Simulation summary

Within r²SCAN+rVV10, C<sub>6</sub>H<sub>6</sub>N<sub>4</sub>S<sub>4</sub> (C2/c) is found to have a bulk modulus K of 12 GPa.